Q: What does ωB97M-V//r2SCAN+rVV10 give for the reaction O-H* + Si2Cl6 → O-Si(SiCl3)Cl2* + HCl at a full inhibitor layer of (dimethylamino)trimethylsilane (bound by SiMe3(NMe2) + H* → SiC3H9* + C2H7N; 2.8 per nm²) on amorphous SiO2 with 4.1 OH/nm² (lateral cell area: 1.45 nm²) (remark: not checked against measurements; one patch of a glass that a learned potential made; the slab has a lower form)?
A: The TS energy relative to separated reactants is 1.75 eV, the E_a from the adsorbed state is 2.35 eV, the ΔE‡ shift of the TS level by the inhibitor (inhibited − uninhibited, best site on each) is 1.73 eV, the ΔE_r for forming the adsorbed products from the non-interacting reactants is 0.43 eV and the ΔE, separated reactants → separated products is 0.66 eV.

Q: What does optB88-vdW//r2SCAN+rVV10 give for the reaction RuO4 → RuO3* + O* at a full inhibitor layer of thiophene (bound by thiophene → C4H4S*; 2.5 per nm²), less one molecule per cell, on bare Ru(0001) surface (lateral cell area: 1.57 nm²) (remark: not checked against measurements; an unconfirmed saddle; other bonds change too)?
A: The TS energy relative to separated reactants is -3.73 eV and the ΔE‡ shift of the TS level by the inhibitor (inhibited − uninhibited, best site on each) is 0.83 eV.